Formula	Space group	Case	Method	Remark	Result	experimental value
Sc5Bi4Se	I4/mmm, no. 139	-	r²SCAN	-	lattice constant a 4.186 Å; lattice constant c 29.49 Å; density 7.324 g/cm³; mean distance to the nearest neighbour 2.882 Å; shortest distance between two atoms 2.731 Å	-
MnFe2Ni	I4/mmm	-	GGA-PBEsol	doubtful	lattice constant a 3.455 Å; lattice constant c 7.150 Å; density 8.770 g/cm³; mean distance to the nearest neighbour 2.443 Å; shortest distance between two atoms 2.443 Å	-
A15 trichromium silicide	-	Cd-on-Cr substitution, 1 out of 24	r²SCAN	-	lattice constant a 4.518 Å; mean distance from the doped site to its 14 nearest neighbours 2.689 Å; change in volume per atom 2.604 %	-
Ga6N4PAs	P3m1	Fe substituting for Ga (site 5 of 6), 1 in 18	r²SCAN	-	lattice constant a 3.417 Å; lattice constant c 17.03 Å; mean distance from the doped site to its 4 nearest neighbours 2.100 Å; change in volume per atom -0.387 %	-
SeS2 (selenium disulphide)	P1, no. 1	In-on-Se substitution (site 1 of 2), 1 out of 12	rVV10	-	lattice constant a 4.412 Å; lattice constant b 6.338 Å; lattice constant c 6.123 Å; mean distance from the doped site to its 2 nearest neighbours 2.761 Å; change in volume per atom -1.799 %	-
RbCaF3	P4/mbm	-	HSE	-	lattice constant a 6.302 Å; lattice constant c 4.498 Å; density 3.394 g/cm³; mean distance to the nearest neighbour 2.392 Å; shortest distance between two atoms 2.247 Å	RbCaF3 (cubic perovskite, Pm-3m): density 3.429 g/cm³ (298 K, X-ray density)
La3Ru	Pnma, no. 62	Zr-on-La substitution (site 1 of 2), doped with 8.33% zirconium	r²SCAN	-	lattice constant a 7.239 Å; lattice constant b 10.06 Å; lattice constant c 6.626 Å; mean distance from the doped site to its 2 nearest neighbours 2.601 Å; change in volume per atom -3.204 %	-
Sc8C3N	R-3m, no. 166	-	r²SCAN	-	lattice constant a 6.606 Å; lattice constant c 16.37 Å	-
Fe2Pd8Sb	C2/m, no. 12	-	GGA-PBEsol	-	lattice constant a 13.84 Å; lattice constant b 3.959 Å; lattice constant c 6.094 Å; density 11.19 g/cm³; mean distance to the nearest neighbour 2.620 Å; β of the conventional cell 105.4 °	-
Pb2Bi2Se5	P-3m1, no. 164	Sb-on-Pb substitution, 1 out of 8	r2SCAN+rVV10	-	lattice constant a 4.230 Å; lattice constant c 16.80 Å; mean distance from the doped site to its 6 nearest neighbours 2.927 Å; change in volume per atom -0.312 %	-
Ag3AsS4 (silver tetrathioarsenate)	Pmn2_1, no. 31	Nb-on-Ag substitution (site 2 of 2), 1 out of 12	r²SCAN	-	lattice constant a 7.798 Å; lattice constant b 7.052 Å; lattice constant c 6.701 Å; mean distance from the doped site to its 4 nearest neighbours 2.314 Å; change in volume per atom 1.745 %	-
Ti4ZnInN2	P-6m2, no. 187	S-on-N substitution, 1 out of 8	r²SCAN	-	lattice constant a 3.077 Å; lattice constant c 13.71 Å; mean distance from the doped site to its 6 nearest neighbours 2.266 Å; change in volume per atom 2.907 %	-